Calculated properties

## ZrMoN2 in P-3m1
PW91 results
remark: doubtful: it includes the strain energy of another functional's geometry
E_f: -0.87 eV per atom